HgScAu intermetallic (space group P-62m)
functional: DFT (PBEsol)
density of states within about 0.4 eV of the Fermi level: 0.668 states/eV per atom
shear modulus (Hill average): 31.09 GPa
Young's modulus (Hill average): 84.82 GPa
elastic constant C11: 174.9 GPa
elastic constant C12: 107.5 GPa
elastic constant C13: 87.81 GPa

PbGe11 (lead germanide) (space group C222)
functional: DFT (PBEsol)
density of states within about 0.4 eV of the Fermi level: 0.066 states/eV per atom

Al2AsGa4N3P2 (space group R3), under biaxial strain of +2.4% in the (0001) plane
functional: DFT (PBEsol)
density of states within about 0.4 eV of the Fermi level: 0.084 states/eV per atom
energy relative to the unstrained cell: 12.23 meV/atom
mean in-plane stress, positive in tension: 5.065 GPa

CrNbTaTiW4 (space group R-3m), R-3m ordering, 0% unlike pairs
functional: AM05
density of states within about 0.4 eV of the Fermi level: 0.845 states/eV per atom

Zr2Pt2Te3Se5 (space group Pm), +1.6% uniaxial strain along [010]
functional: revTPSS
density of states within about 0.4 eV of the Fermi level: 0.234 states/eV per atom

Sc3IrZn2 intermetallic (space group I4/mmm), (001) plane strained biaxially by +2%, remaining dimensions unchanged
functional: BEEF-vdW
density of states within about 0.4 eV of the Fermi level: 0.638 states/eV per atom

Ni2CoCuIn8 intermetallic (space group P422), constrained to the Ni2AgCuIn8 lattice
functional: DFT (PBEsol)
density of states within about 0.4 eV of the Fermi level: 0.608 states/eV per atom
shear modulus (Hill average): 23.95 GPa
Young's modulus (Hill average): 64.03 GPa
elastic constant C11: 102.9 GPa
elastic constant C12: 53.09 GPa
elastic constant C13: 48.24 GPa

Pb5Se4Te (space group P3m1), on the lattice of Hg5Se4Te
functional: DFT (PBEsol)
density of states within about 0.4 eV of the Fermi level: 0.289 states/eV per atom

Zr3NbAl2C2 (zirconium niobium aluminum carbide) (space group P3m1)
functional: PBEsol+SOC
density of states within about 0.4 eV of the Fermi level: 0.408 states/eV per atom

HfSn3S4Se2Te2 (space group Cm), -0.8% biaxial strain in the (001) plane
functional: rev-vdW-DF2
density of states within about 0.4 eV of the Fermi level: 0.279 states/eV per atom
energy relative to the unstrained cell: 0.705 meV/atom
mean in-plane stress, positive in tension: -0.485 GPa

Zr2TiPt4Si4 (zirconium titanium platinum silicide) (space group Immm), [010] axis strained uniaxially by -1.2%
functional: hybrid DFT (HSE06)
density of states within about 0.4 eV of the Fermi level: 0.190 states/eV per atom

La4CoPdSn8 intermetallic (space group Cm)
functional: DFT (r2SCAN)
density of states within about 0.4 eV of the Fermi level: 0.526 states/eV per atom